First-principles data

In experiments on Sb (R-3m), the refractive index is 3.04 (at 589 nm, bulk metal). At the GGA-PBEsol level, Sb (P4/mmm) (remark: doubtful) shows an optical constant n at 589 nm of 0.422, an optical constant n at 193 nm of 1.083 and a k at 193 nm of 2.504.

At the GGA-PBEsol level, orthorhombic TiHf2VO8 (C222, #21) (in the TiHf2NbO8 lattice) shows a near-Fermi-level density of states (DOS, window half-width ≈ 0.4 eV) of 0.296 states/eV per atom, a near-EF spin polarization of 92.62 % and a maximum local spin moment of 0.834 μB.

At the PBEsol+DMFT level, monoclinic VFe2Pt2 (C2/m, #12) ([010] axis strained uniaxially by -2%) shows a maximum dynamically screened moment of a d shell in the paramagnetic state of 1.721 μB, a max. d-shell μ_inst of 2.362 μB and a ratio of the quasiparticle effective mass to the band mass of 2.933.

According to GGA-PBEsol, Hf2ZrNi4Ge2Si2 (Immm) has a B0 of 181 GPa.

According to PET-OMat-S (machine-learned potential), tetragonal Sc5Al3 (I4/mcm, #140) has a B0 of 65 GPa.

At the PET-OMat-S (machine-learned potential) level, trigonal ordered In0.5Ga0.5N (P-3m1, #164) shows a mean atomic volume of 13.5 Å³ per atom.

According to r2SCAN+rVV10, trigonal Hf4SnSe6Te4 (P3m1, #156) has an a of 3.857 Å, a cell length c of 32.39 Å, a density of 7.228 g/cm^3 and an average nearest-neighbor distance ⟨dNN⟩ of 2.737 Å.

According to HSE06, trigonal MgCdBe2Te4 (P3m1, #156) has a mean atomic volume of 28.1 Å³ per atom.